Simulation summary

BCl* → B* + Cl* on Rh(111)
functional: harmonic transition-state theory on RPBE//rev-vdW-DF2
log10 of the forward rate coefficient in s⁻¹ at 200 °C: -1.7
log10 of the forward rate coefficient in s⁻¹ at 300 °C: 0.7
log10 of the forward rate coefficient in s⁻¹ at 400 °C: 2.4
common logarithm of the rate constant of the back reaction in s⁻¹ per site, at 300 °C and unit coverages: 6.6

cleavage of iodine from surface-bound AlH(CH3)2I, with AlH(CH3)2 and I both staying adsorbed, on θ-CuAl2(001) terminated by aluminum
functional: harmonic transition-state theory on RPBE//rev-vdW-DF2
log10 of the forward rate coefficient in s⁻¹ at 200 °C: 10.8
log10 of the forward rate coefficient in s⁻¹ at 300 °C: 11.0
log10 of the forward rate coefficient in s⁻¹ at 400 °C: 11.2
common logarithm of the rate constant of the back reaction in s⁻¹ per site, at 300 °C and unit coverages: 11.1

WOF4(ads) → WOF3(ads) + F(ads) on the W(110) surface
functional: harmonic transition-state theory on RPBE//rev-vdW-DF2
log10 of the forward rate coefficient in s⁻¹ at 200 °C: 12.3
log10 of the forward rate coefficient in s⁻¹ at 300 °C: 12.4
log10 of the forward rate coefficient in s⁻¹ at 400 °C: 12.5
common logarithm of the rate constant of the back reaction in s⁻¹ per site, at 300 °C and unit coverages: 5.2
log₁₀ of the surface reaction probability per collision from the gas phase at 300 °C: 0.0

MoO2(acac)* → MoO2* + acac* on Mo(111), acac: acetylacetonate
functional: harmonic transition-state theory on optB88-vdW//rev-vdW-DF2
remark: the same calculation in rev-vdW-DF2 missed its lab check on barriers; an earlier saddle may be higher; no saddle, and the path may rise further
log10 of the forward rate coefficient in s⁻¹ at 200 °C: 8.1
log10 of the forward rate coefficient in s⁻¹ at 300 °C: 9.0
log10 of the forward rate coefficient in s⁻¹ at 400 °C: 9.6
common logarithm of the rate constant of the back reaction in s⁻¹ per site, at 300 °C and unit coverages: 3.5

Ir(cyclo-C(CH2)CHCHCHCH)* → Ir* + cyclo-C(CH2)CHCHCHCH* on Ir(211)
functional: harmonic transition-state theory on r2SCAN+rVV10//rev-vdW-DF2
remark: the same calculation in rev-vdW-DF2 missed its lab check on barriers
log10 of the forward rate coefficient in s⁻¹ at 200 °C: 1.6
log10 of the forward rate coefficient in s⁻¹ at 300 °C: 3.6
log10 of the forward rate coefficient in s⁻¹ at 400 °C: 5.0
common logarithm of the rate constant of the back reaction in s⁻¹ per site, at 300 °C and unit coverages: 7.4

surface dissociation step C2H4(ad) → 2 CH2(ad) on RhAl(110), Al/Rh termination
functional: harmonic transition-state theory on RPBE//rev-vdW-DF2
log10 of the forward rate coefficient in s⁻¹ at 200 °C: -8.3
log10 of the forward rate coefficient in s⁻¹ at 300 °C: -4.7
log10 of the forward rate coefficient in s⁻¹ at 400 °C: -2.1
common logarithm of the rate constant of the back reaction in s⁻¹ per site, at 300 °C and unit coverages: 7.4
log₁₀ of the surface reaction probability per collision from the gas phase at 300 °C: -17.3

H transfer from N2H4* to hfac* to form Hhfac* and NH2NH* on the Ru(0001) surface, Hhfac: hexafluoroacetylacetone (enol), hfac: hexafluoroacetylacetonate
functional: harmonic transition-state theory on RPBE//rev-vdW-DF2
remark: a lower minimum lies just before the saddle
log10 of the forward rate constant in site⁻¹ s⁻¹ at 200 °C and unit coverages: 9.6
log10 of the forward rate constant in site⁻¹ s⁻¹ at 300 °C and unit coverages: 10.0
log10 of the forward rate constant in site⁻¹ s⁻¹ at 400 °C and unit coverages: 10.4

CH2C(ads) → CH2(ads) + C(ads) on Si-terminated CoSi2(111)
functional: harmonic transition-state theory on RPBE//rev-vdW-DF2
remark: the surface itself rearranges
log10 of the forward rate coefficient in s⁻¹ at 200 °C: -5.4
log10 of the forward rate coefficient in s⁻¹ at 300 °C: -2.4
log10 of the forward rate coefficient in s⁻¹ at 400 °C: -0.2
common logarithm of the rate constant of the back reaction in s⁻¹ per site, at 300 °C and unit coverages: 7.2

surface reaction TiCl4_ads + H_ads → TiCl3_ads + HCl_ads on Al-terminated Al3Ti(110)
functional: harmonic transition-state theory on RPBE//rev-vdW-DF2
log10 of the forward rate constant in site⁻¹ s⁻¹ at 200 °C and unit coverages: -3.3
log10 of the forward rate constant in site⁻¹ s⁻¹ at 300 °C and unit coverages: -0.2
log10 of the forward rate constant in site⁻¹ s⁻¹ at 400 °C and unit coverages: 1.9
common logarithm of the rate constant of the back reaction in s⁻¹ per site, at 300 °C and unit coverages: 8.7

cyclo[C(O)CH2CHCHCHCH2CH2CH]_ads → cyclo[C(O)CH2CHCHCHCHCH2CH]_ads + H_ads at the copper (111) surface
functional: harmonic transition-state theory on r2SCAN+rVV10//rev-vdW-DF2
remark: the same calculation in rev-vdW-DF2 missed its lab check on barriers
log10 of the forward rate coefficient in s⁻¹ at 200 °C: 6.8
log10 of the forward rate coefficient in s⁻¹ at 300 °C: 7.9
log10 of the forward rate coefficient in s⁻¹ at 400 °C: 8.8
common logarithm of the rate constant of the back reaction in s⁻¹ per site, at 300 °C and unit coverages: 7.8

reaction Al(Me-amd)(CH3)2* → Al(Me-amd)(CH3)* + CH3* on Ni(111), Me-amd: N,N'-dimethylacetamidinate
functional: harmonic transition-state theory on rev-vdW-DF2
remark: this method missed its lab check on barriers
log10 of the forward rate coefficient in s⁻¹ at 200 °C: 12.0
log10 of the forward rate coefficient in s⁻¹ at 300 °C: 12.0
log10 of the forward rate coefficient in s⁻¹ at 400 °C: 12.1
common logarithm of the rate constant of the back reaction in s⁻¹ per site, at 300 °C and unit coverages: 7.6
log₁₀ of the surface reaction probability per collision from the gas phase at 300 °C: 0.0

splitting of chemisorbed CH3CH2CH2 into adsorbed CH3CH2CH and a hydrogen adatom on Al-terminated RuAl(100)
functional: harmonic transition-state theory on r2SCAN+rVV10//rev-vdW-DF2
remark: the same calculation in rev-vdW-DF2 missed its lab check on barriers
log10 of the forward rate coefficient in s⁻¹ at 200 °C: -5.6
log10 of the forward rate coefficient in s⁻¹ at 300 °C: -2.4
log10 of the forward rate coefficient in s⁻¹ at 400 °C: -0.1
common logarithm of the rate constant of the back reaction in s⁻¹ per site, at 300 °C and unit coverages: 6.1

*AlHI2 → *AlI2 + *H on the Al/Ni-terminated NiAl(110) facet
functional: harmonic transition-state theory on rev-vdW-DF2
remark: this method missed its lab check on barriers
log10 of the forward rate coefficient in s⁻¹ at 200 °C: 12.9
log10 of the forward rate coefficient in s⁻¹ at 300 °C: 13.0
log10 of the forward rate coefficient in s⁻¹ at 400 °C: 13.0
common logarithm of the rate constant of the back reaction in s⁻¹ per site, at 300 °C and unit coverages: 11.5
log₁₀ of the surface reaction probability per collision from the gas phase at 300 °C: 0.0

the reaction MoO2Cl2* + Si* → MoO2Cl* + SiCl* on Si-terminated Mo3Si(110)
functional: harmonic transition-state theory on rev-vdW-DF2
remark: this method missed its lab check on barriers; the barrier may be too low, as DFT didn't follow the whole path
log10 of the forward rate constant in site⁻¹ s⁻¹ at 200 °C and unit coverages: 3.7
log10 of the forward rate constant in site⁻¹ s⁻¹ at 300 °C and unit coverages: 5.2
log10 of the forward rate constant in site⁻¹ s⁻¹ at 400 °C and unit coverages: 6.3
common logarithm of the rate constant of the back reaction in s⁻¹ per site, at 300 °C and unit coverages: 4.7

reaction HCl* + O* → OH* + Cl* on Si-terminated C49-TiSi2(021) (axes a < c < b)
functional: harmonic transition-state theory on rev-vdW-DF2
remark: this method missed its lab check on barriers
log10 of the forward rate constant in site⁻¹ s⁻¹ at 200 °C and unit coverages: 12.2
log10 of the forward rate constant in site⁻¹ s⁻¹ at 300 °C and unit coverages: 12.1
log10 of the forward rate constant in site⁻¹ s⁻¹ at 400 °C and unit coverages: 12.0
common logarithm of the rate constant of the back reaction in s⁻¹ per site, at 300 °C and unit coverages: 3.3

step in which adsorbed Ir(CH2CHCH2)(CO)3 and adsorbed H react to give adsorbed Ir(CO)3 and adsorbed CH3CHCH2 on Al/Ir-terminated IrAl(110)
functional: harmonic transition-state theory on optB88-vdW//rev-vdW-DF2
remark: the same calculation in rev-vdW-DF2 missed its lab check on barriers; only an estimate, as no saddle converged
log10 of the forward rate constant in site⁻¹ s⁻¹ at 200 °C and unit coverages: 6.6
log10 of the forward rate constant in site⁻¹ s⁻¹ at 300 °C and unit coverages: 7.8
log10 of the forward rate constant in site⁻¹ s⁻¹ at 400 °C and unit coverages: 8.7
common logarithm of the rate constant of the back reaction in s⁻¹ per site, at 300 °C and unit coverages: 5.8

reaction Ta(CH2)* → Ta* + CH2* on Si-terminated TaSi2(10-12)
functional: harmonic transition-state theory on r2SCAN+rVV10//rev-vdW-DF2
remark: the same calculation in rev-vdW-DF2 missed its lab check on barriers; the barrier may be too low, as DFT didn't follow the whole path
log10 of the forward rate coefficient in s⁻¹ at 200 °C: 0.8
log10 of the forward rate coefficient in s⁻¹ at 300 °C: 2.9
log10 of the forward rate coefficient in s⁻¹ at 400 °C: 4.4

breakdown of CH2CN already adsorbed on Co/Si-terminated CoSi(100) into CH2* and CN*
functional: harmonic transition-state theory on RPBE//rev-vdW-DF2
log10 of the forward rate coefficient in s⁻¹ at 200 °C: 2.9
log10 of the forward rate coefficient in s⁻¹ at 300 °C: 4.6
log10 of the forward rate coefficient in s⁻¹ at 400 °C: 5.8
common logarithm of the rate constant of the back reaction in s⁻¹ per site, at 300 °C and unit coverages: 6.8

CCCCC(a) → CCC(a) + C2(a) at the Al-terminated Al3Ta(110) surface
functional: harmonic transition-state theory on r2SCAN+rVV10//rev-vdW-DF2
remark: the same calculation in rev-vdW-DF2 missed its lab check on barriers
log10 of the forward rate coefficient in s⁻¹ at 200 °C: 3.0
log10 of the forward rate coefficient in s⁻¹ at 300 °C: 4.7
log10 of the forward rate coefficient in s⁻¹ at 400 °C: 6.0
common logarithm of the rate constant of the back reaction in s⁻¹ per site, at 300 °C and unit coverages: -4.8

elementary step SiClI2* → SiClI* + I* on the Si-terminated (011) surface of IrSi (axes b < a < c)
functional: harmonic transition-state theory on r2SCAN+rVV10//rev-vdW-DF2
remark: the same calculation in rev-vdW-DF2 missed its lab check on barriers
log10 of the forward rate coefficient in s⁻¹ at 200 °C: 12.3
log10 of the forward rate coefficient in s⁻¹ at 300 °C: 12.3
log10 of the forward rate coefficient in s⁻¹ at 400 °C: 12.4
common logarithm of the rate constant of the back reaction in s⁻¹ per site, at 300 °C and unit coverages: 5.1

splitting of adsorbed CH2CHC into adsorbed CHCHC and one hydrogen adatom on the silicon-terminated (10-11) plane of hexagonal MoSi2
functional: harmonic transition-state theory on rev-vdW-DF2
remark: this method missed its lab check on barriers
log10 of the forward rate coefficient in s⁻¹ at 200 °C: 8.0
log10 of the forward rate coefficient in s⁻¹ at 300 °C: 8.8
log10 of the forward rate coefficient in s⁻¹ at 400 °C: 9.4
common logarithm of the rate constant of the back reaction in s⁻¹ per site, at 300 °C and unit coverages: 5.4